Calculated properties

1. clean (0001) surface of ruthenium in comparison with amorphous Al2O3 bearing 7.2 OH per square nanometer, initial uptake of isopropoxodimethylaluminium with no inhibitor, precursor at 10 Pa: transition-state theory on rev-vdW-DF2//r2SCAN+rVV10 (no better than guessing on published processes) (remark: this method missed its lab check on sticking probabilities; first steps on ideal surfaces, not a film's selectivity; one patch of a glass that a learned potential made; the slab has a lower form; this approach missed its lab check on selectivity; uptake on Al2O3 may be too high; uptake on Ru(0001) may be too high) log10 of the uptake rate ratio of Ru(0001) to Al2O3 at 150 °C 0.0, log10 of the uptake rate ratio of Ru(0001) to Al2O3 at 250 °C 0.0, log10 of the uptake rate ratio of Ru(0001) to Al2O3 at 350 °C 0.0